Compound & Case & Method & Remark & Highest occupied level of the slab (before the step, relative to vacuum) [eV] & Lowest unoccupied level of the slab (before the step, relative to vacuum) [eV] \\
\hline
Si(110):H (1 H per top Si) & etch step H(g) → H (on the site's own Si), with the surface's Si-Si (the named bond) parted (the first reaction of H• near the Si-Si back bond of (*Si)(*SiH)SiH2; once the site has reacted with 1 H2), lateral cell size: 1.25 nm² & r2SCAN+rVV10 & its k-points omit Γ, so the gap may be too wide & -5.32 & -3.25 \\